Computed values

compound	space group	system	method	computed energy band gap [eV]	experiment
GeI<sub>6</sub>RbSb	P312, trigonal	-	DFT-HSE06	2.96	-
K2PbI4	C2/m	on the lattice of Rb2PbI4	DFT-PBEsol	2.32	-
YCo4Ga	F-43m	-	LDA+SOC	0.00	-
18R-ZnS	R3m	-	mBJ	3.76	ZnS (phase not stated): band gap 3.7 eV (298 K)
Ga<sub>3</sub>IrRh<sub>2</sub>Sc<sub>3</sub>	P-62m, hexagonal	-	DFT-HSE06	0.00	-
SeSn<sub>2</sub>Te<sub>3</sub>Zn<sub>2</sub>	R3m, rhombohedral	-	HSE12s+SOC	0.00	-
indium orthoniobate (InNbO<sub>4</sub>)	P2/c, monoclinic	-	WC	3.26	-
zinc metatitanate (ZnTiO<sub>3</sub>)	P-1, triclinic	-	HSEsol	4.90	ZnTiO3 (R-3): band gap 3.06 eV